Crystal  System  Theory  Remark  Result
isolated slab with 8 metal-atom layers built from bulk P21/c Hf0.5Zr0.5O2 in the (110) orientation  Hf and Zr in alternate planes, with 3 HCl taken up on each face per 38 Å² cell  r²SCAN+rVV10  not checked against measurements; sensitive to the arrangement of H  average bond length in cation layer 1 from the surface with the higher vacuum level 2.213 angstrom; average bond length in cation layer 2 from the surface with the higher vacuum level 2.156 angstrom; average bond length in cation layer 3 from the surface with the higher vacuum level 2.137 angstrom; average bond length in cation layer 4 from the surface with the higher vacuum level 2.136 angstrom; average bond length in cation layer 5 from the surface with the higher vacuum level 2.137 angstrom; average bond length in cation layer 6 from the surface with the higher vacuum level 2.136 angstrom
Pca2_1 ZrO2 (001) slab in vacuum (2 cation layers)  polar axis c, with 2 H2O taken up on each face per 27 Å² cell  r²SCAN+rVV10  not checked against measurements; it may have no barrier to the lower form; only metastable  mean bond length in cation plane 1 from the P+ surface 2.145 angstrom; mean bond length in cation plane 2 from the P+ surface 2.211 angstrom
a free-standing (010) film of 10 cation layers cut from β (C2/m) Ga2O3  indexed on a 12.2 × 3.0 × 5.8 Å cell, with 3 NH3 taken up on each face per 69 Å² cell  r²SCAN+rVV10  not checked against measurements  average bond length in cation layer 1 from the surface (averaged over both surfaces) 1.898 angstrom; average bond length in cation layer 2 from the surface (averaged over both surfaces) 1.927 angstrom; average bond length in cation layer 3 from the surface (averaged over both surfaces) 1.925 angstrom; average bond length in cation layer 4 from the surface (averaged over both surfaces) 1.931 angstrom; average bond length in cation layer 5 from the surface (averaged over both surfaces) 1.929 angstrom